According to PET-OMat-S (machine-learned potential), Y₃Co₄As₄ (No. 71) has a volume per atom of 17 Å^3/atom.

At the r2SCAN level, Mg₂Zn₂S₃Se (No. 160) shows a volume per atom of 22 Å^3/atom.

At the PET-OMAD-S (machine-learned potential) level, lanthanum diselenide (No. 28) shows a volume per atom of 26 Å^3/atom.

According to r2SCAN, Sc₂InGa₂N₅ (No. 160) (at p = 6 GPa) has a volume per atom of 11 Å^3/atom.

According to WC, SrMgHg₂In₂ (No. 164) has a volume per atom of 26 Å^3/atom.

At the r2SCAN level, RuIrNi3Al5 (P4mm) (+3% biaxial strain in the (001) plane) shows a volume per atom of 13 Å^3/atom.

At the PET-OMat-S (machine-learned potential) level, MnFe₂Al₄ (No. 166) (remark: not the ground state) shows a volume per atom of 14 Å^3/atom.

According to r2SCAN, Cu₅PdNi₂ (No. 139) has a volume per atom of 12 Å^3/atom.